Calculated properties

Compound, Symmetry, Case, Method, Remark, Result
wurtzite AlN, P63mc, "Ge on Al's site next to Ti on Al's site, charge -1, spin 1/2, about Cs symmetry, nucleus: N with 3 Al at 1.86 to 1.88 Å and 1 Ti at 2.06 Å, 2.06 Å from the atom with the most spin, mean of 2 alike", r2SCAN on HSE06 geometries, in a test radical the isotropic part was over 25% off the all-electron value, isotropic ¹⁴N hyperfine coupling a 0.32 MHz; axial ¹⁴N hyperfine coupling b (A∥ = a + 2b) 1.14 MHz
wurtzite gallium(III) nitride, -, "defect pair of a manganese dopant on a gallium site and a phosphorus dopant on a nitrogen site, charge 0, spin 2, about C3v symmetry, nucleus: N with 3 Ga at 1.92 to 1.94 Å and 1 Mn at 1.99 Å, 1.99 Å from the atom with the most spin, mean of 3 alike", HSE06, -, isotropic ¹⁴N hyperfine coupling a 0.42 MHz; axial ¹⁴N hyperfine coupling b (A∥ = a + 2b) -0.42 MHz; quadrupole coupling eQVzz/h of ¹⁴N -1.18 MHz; field-gradient asymmetry η 0.34; net spin on the atom (in its Voronoi cell) 0.043 electrons; net p spin on the atom (in its PAW sphere) 0.006 electrons
h-BN, P63/mmc, "N on B's site, at the measured lattice, charge -1, spin 1/2, about Cs symmetry, nucleus: N with 1 N at 1.42 Å and 2 B at 1.43 to 1.47 Å, 1.42 Å from the atom with the most spin, mean of 2 alike", DD-PBE0 on HSE06 geometries, "a lower, rearranged state exists", isotropic ¹⁴N hyperfine coupling a -4.81 MHz; axial ¹⁴N hyperfine coupling b (A∥ = a + 2b) 1.13 MHz; quadrupole coupling eQVzz/h of ¹⁴N 3.69 MHz; net spin on the atom (in its Voronoi cell) 0.016 electrons